Simulation summary

Compound; Case; Theory; Shortest bond length Ir-Ir [Å]; Longest bond length Ir-Ir [Å]; Bond length Ir-Br (to the adsorbate) [Å]
Ir(111), with a quarter layer of O in fcc hollows (2×2); "surface Ir atom (bonded to 9 Ir, and to Br of the adsorbate; 1.2 Å below the adsorbate-free surface's top heavy atom) beside adsorbed atomic Br, coverage 0.98 per nm²"; r2SCAN+rVV10; 2.71; 2.74; 2.43